Simulation summary

tetragonal (P42/nmc) ZrO2 with Gd on 6.25% of the cation sites, Si on 3.12% of the cation sites and compensating vacancies on 1.56% of the O sites, stress-free, one quasi-random Zr29Gd2SiO63 cell by LDA (remark: the same calculation in r2SCAN+rVV10 missed its lab check) → orientationally averaged static dielectric constant, clamped cell 32.5, smallest principal component of the clamped static dielectric tensor 23.9, intermediate principal low-frequency dielectric constant at constant strain, ionic plus electronic 35.5, highest principal static k value at fixed strain 38.1